Calculated properties

Formula & System & Method & Remark & Result \\
\hline
amorphous Al2O3 on an amorphous InGaZnO4 substrate & O vacancy with 2 N in place of 2 O beside it (charge +6; 0.1 Å into the amorphous Al2O3 from the interface; nearest its centre are N at 0.4 Å, N at 0.9 Å and Al at 2.3 Å) in a stack & PBEsol on HSE06 geometries & atoms' shifts narrowly missed their lab check; one small model of the interface; includes a wider rearrangement of the stack; an unsure alignment; atoms move off their sites & initial-state Al 2p BE with the defect minus that without it, for one atom 2.3 Å from the defect center 2.32 eV; initial-state O 1s BE with the defect minus that without it, for one atom 2.3 Å from the defect center 0.84 eV; initial-state O 1s BE with the defect minus that without it, for one atom 2.8 Å from the defect center 2.15 eV; initial-state O 1s BE with the defect minus that without it, for one atom 2.9 Å from the defect center 0.31 eV; initial-state In 3d BE with the defect minus that without it, for one atom 3.0 Å from the defect center 1.40 eV; initial-state O 1s BE with the defect minus that without it, for one atom 3.0 Å from the defect center 2.11 eV \\
Ti3AlC(001)/a-HfO2/Ti3AlC(001) MIM structure & interstitial O (1.2 Å outside the electrode's outer plane; nearest its centre are O at 0.0 Å, Al at 1.8 Å and Hf at 2.0 Å) in a stack & PBEsol on r2SCAN geometries & atoms' shifts narrowly missed their lab check; one small model of the interface; includes a wider rearrangement of the stack; the stack's own moments are left out & initial-state Al 2p BE with the defect minus that without it, for one atom 1.8 Å from the defect center 0.43 eV; initial-state Hf 4f BE with the defect minus that without it, for one atom 2.0 Å from the defect center -0.02 eV; initial-state Ti 2p BE with the defect minus that without it, for one atom 2.2 Å from the defect center 0.35 eV; initial-state Ti 2p BE with the defect minus that without it, for one atom 2.4 Å from the defect center 0.28 eV; initial-state O 1s BE with the defect minus that without it, for one atom 2.7 Å from the defect center -0.07 eV; initial-state O 1s BE with the defect minus that without it, for one atom 2.8 Å from the defect center -0.14 eV \\